Computed values

Formula & Symmetry & Method & Remark & Mixing energy relative to Cu5Hg2Al and Cu5Hg2Ga in the I4/mmm structure [meV/atom] \\
\hline
ordered Cu5Hg2Al0.5Ga0.5 & Cmmm, no. 65 & r2SCAN & doubtful: the cell and its end members may not have kept one structure & 0.173 \\